Simulation summary

Cl-covered Au(100) at a coverage of 8.9 Cl atoms/nm², starting from the clean surface, 1.34 nm² cell
functional: r2SCAN+rVV10
remark: a rebuilt layer, which a real surface needn't reach; from a provisional projection
ICOHP(Cl-Au), mean for added Cl bonded to 2 Au: -1.71 eV
average covalent bond order ICOBI between Cl and Au for newly added Cl bonded to 2 Au: 0.28